Compound; Symmetry; Method; Result
cubic RhMgSb; F-43m, cubic; DFT-r2SCAN; resistivity at 300 K 13 μΩ cm
rhombohedral Hg2P2Se6; R-3, rhombohedral; a calculation of effective masses (r2SCAN on HSE06+D3's structure, without spin-orbit coupling); electron mass in the heaviest direction 2.86 mₑ
orthorhombic La2B3N3; Imm2, orthorhombic; DFT-r2SCAN; volume 13 Å³ per atom
tetragonal Th2AsO3; I4/mmm, tetragonal; DFT-r2SCAN; volume 18 Å³ per atom